Simulation summary

Within DFT (r2SCAN), anti-CdI2-type Ta2C (at 3 GPa) is found to have a bulk resistivity × MFP, c direction of 19.57 10⁻¹⁶ Ω m².

Hf2Ge [I4/mcm] was studied in DFT (r2SCAN), where its bulk resistivity × MFP, c direction equals 11.22 10⁻¹⁶ Ω m².

Within DFT (r2SCAN), TiMoN [I4_1md] (on the lattice of WMoN) is found to have a bulk resistivity × MFP, c direction of 15.68 10⁻¹⁶ Ω m².

Within DFT (r2SCAN), TiGe [P6_3/mmc] is found to have a bulk resistivity × MFP, c direction of 32.16 10⁻¹⁶ Ω m².

Within DFT (r2SCAN), NbSiAs [P4/nmm] is found to have a bulk resistivity × MFP, c direction of 71.72 10⁻¹⁶ Ω m².

TaAs [P-62m] was studied in DFT-PBEsol, where its bulk resistivity × MFP, c direction equals 28.07 10⁻¹⁶ Ω m².

Within DFT-PBEsol, hexagonal ReB2 (-0.5% uniaxial strain along [0001]) is found to have a bulk resistivity × MFP, c direction of 6.285 10⁻¹⁶ Ω m², a ΔE vs. the undeformed cell of 0.752 meV atom⁻¹ and a uniaxial stress (tension positive) of -5.283 GPa.

Within optB88-vdW, B1 TiC (+1.6% biaxial strain in the (001) plane, other dimensions held) is found to have a bulk resistivity × MFP, c direction of 25.63 10⁻¹⁶ Ω m².

Within DFT-PBEsol, GaAu [P4/nmm] is found to have a bulk resistivity × MFP, c direction of 11.91 10⁻¹⁶ Ω m².

CaPd5 [P6/mmm] was studied in DFT-PBEsol, where its bulk resistivity × MFP, c direction equals 6.349 10⁻¹⁶ Ω m².

OsO2 [P4_2/mnm] was studied in DFT-PBEsol, where its bulk resistivity × MFP, c direction equals 16.10 10⁻¹⁶ Ω m².

TaMo [P4/nmm] (2 + 2 superlattice) was studied in DFT (r2SCAN), where its bulk resistivity × MFP, c direction equals 8.119 10⁻¹⁶ Ω m².